Rb2S3 [Cmc21], in the unit cell of Cs2S3 by PBE (remark: without LO-TO splitting) → highest zone-center phonon 446 cm-1
Pb2ZrTiO6 [P4/mmm] by PBE (remark: without LO-TO splitting) → highest zone-center phonon 708 cm-1